Calculations on F on C's site next to Sc on Si's site in 4H-SiC [P63mc] (4H polytype, charge -1, spin 1/2, on the hexagonal site of Si and the quasi-cubic site of C, about Cs symmetry, nucleus: F with 1 Si at 1.61 Å and 1 Sc at 2.02 Å, part of the defect, 2.02 Å from the atom with the most spin) with PBEsol on HSE06 geometries (remark: in a test radical the isotropic part was over 25% off the all-electron value) yield a ¹⁹F isotropic hyperfine interaction A_iso of 18.3 MHz and an axial component b of the fluorine-19 hyperfine interaction (A∥ = a_iso + 2b) of 50.3 MHz. Calculations on the F-Ga pair (F_O–Ga_Mg) in MgO (charge +1, spin 1/2, about C4v symmetry, nucleus: F with 5 Mg at 1.95 to 2.21 Å, part of the defect, 2.55 Å from the atom with the most spin) with PBEsol on HSE06 geometries (remark: this charge is never the stable one; in a test radical the isotropic part was over 25% off the all-electron value) yield a ¹⁹F isotropic hyperfine interaction A_iso of 935 MHz and an axial component b of the fluorine-19 hyperfine interaction (A∥ = a_iso + 2b) of 66.3 MHz. With hybrid DFT (HSE06), we obtain for the F-H pair (F_O–H_i) in theta-Al2O3 (charge -1, spin 1/2, on the O site with 3 Al at a mean 1.83 Å, about C1 symmetry, nucleus: F with 3 Al at 1.88 to 2.02 Å and 1 H at 2.05 Å, part of the defect, 1.93 Å from the atom with the most spin) (remark: this charge is never the stable one; in a test radical the isotropic part was over 25% off the all-electron value) a ¹⁹F isotropic hyperfine interaction A_iso of 864 MHz and an axial component b of the fluorine-19 hyperfine interaction (A∥ = a_iso + 2b) of 51.6 MHz. Calculations on the Al-F pair (Al_Si–F_O) in hafnon (HfSiO4) (charge +1, spin 1/2, about C1 symmetry, nucleus: F with 1 Al at 1.73 Å and 2 Hf at 2.19 to 2.48 Å, part of the defect, 2.78 Å from the atom with the most spin) with hybrid DFT (HSE06) (remark: in a test radical the isotropic part was over 25% off the all-electron value) yield a ¹⁹F isotropic hyperfine interaction A_iso of -1.75 MHz and an axial component b of the fluorine-19 hyperfine interaction (A∥ = a_iso + 2b) of 8.20 MHz.